tetragonal Pd5YTe (P4/mmm, tetragonal) by DFT-r2SCAN => surface energy of the lowest termination of the easiest face 0.20 J/m², work function of the lowest termination of the easiest face 4.63 eV
tetragonal ZnY5SrS5 (P4/nmm, tetragonal) by DFT-r2SCAN => surface energy of the lowest termination of the easiest face 0.47 J/m², work function of the lowest termination of the easiest face 1.45 eV
trigonal Hf3CsB9 (P-3m1, trigonal) by DFT-r2SCAN => surface energy of the lowest termination of the easiest face 0.02 J/m², work function of the lowest termination of the easiest face 1.38 eV
tetragonal Hf4KRbSb4ON (P4/mmm, tetragonal) by DFT-r2SCAN => surface energy of the lowest termination of the easiest face 0.12 J/m², work function of the lowest termination of the easiest face 1.37 eV
rhombohedral Sb9Te (R-3m, rhombohedral) by r2SCAN+D4 => surface energy of the lowest termination of the easiest face 0.06 J/m², work function of the lowest termination of the easiest face 5.12 eV
orthorhombic NbBaCN (Cmce, orthorhombic) by DFT-r2SCAN => surface energy of the lowest termination of the easiest face 0.34 J/m², work function of the lowest termination of the easiest face 2.44 eV
orthorhombic PbZr6Ba (Cmcm, orthorhombic) by DFT-r2SCAN => surface energy of the lowest termination of the easiest face 0.21 J/m², work function of the lowest termination of the easiest face 1.94 eV
orthorhombic Sc6CsTe8 (Pmma, orthorhombic) by DFT-r2SCAN => surface energy of the lowest termination of the easiest face 0.16 J/m², work function of the lowest termination of the easiest face 1.21 eV
L12 Ir3Zr (Pm-3m, cubic), element: Ir by DFT-r2SCAN => surface energy of the lowest termination of the easiest face 2.59 J/m², work function of the lowest termination of the easiest face 4.70 eV, share of Ir in the easiest face as seen from above 74 %
Sc3NbO (Pm-3m) by DFT-r2SCAN => surface energy of the lowest termination of the easiest face 0.75 J/m², work function of the lowest termination of the easiest face 2.79 eV
YAc2V2N6 (I4/mmm) by DFT-r2SCAN => surface energy of the lowest termination of the easiest face 0.64 J/m², work function of the lowest termination of the easiest face 1.26 eV
Cr2Mn7Si2B9 (Cmcm), element: Si by DFT-r2SCAN => surface energy of the lowest termination of the easiest face 1.61 J/m², work function of the lowest termination of the easiest face 5.02 eV, share of Si in the easiest face as seen from above 86 %